DFT results

wurtzite AlN (P63mc), Pt on Al's site, charge +1, 2 unpaired electrons by r2SCAN meta-GGA => off-centre shift of platinum relative to the lattice site 0.15 Å